DFT results

Formula; Space group; Case; Theory; Remark; ω_max(Γ) [cm^-1]
monoclinic Cd1 Hg1 Te4 Zn2; Pm, #6; -; DFT (PBEsol); without LO-TO splitting; 180
Ba2LaRuO6; P-1; at 4 GPa; hybrid DFT (HSE06); "not the ground state; without LO-TO splitting"; 785
orthorhombic Al3 Hf2 Zr1; Cmmm, #65; on the lattice of Hf2ZrIn3; hybrid DFT (HSE06); without LO-TO splitting; 241
tetragonal Al3 As2 Sb1; I4̄m2, #119; at 6 GPa; DFT (PBEsol); without LO-TO splitting; 394
orthorhombic Cs2 O2 Zn1; Ibam, #72; -; SevenNet-0 (machine-learned potential); without LO-TO splitting; 430
cubic Al1 Ni1 Sn1; F4̄3m, #216; -; PET-OMat-S (machine-learned potential); without LO-TO splitting; 226
orthorhombic Ca2 Cu2 In1; Immm, #71; -; DFT (r2SCAN); without LO-TO splitting; 193
cubic Al2 Cu1 Ir1; Fm3̄m, #225; -; DFT (PBEsol); without LO-TO splitting; 321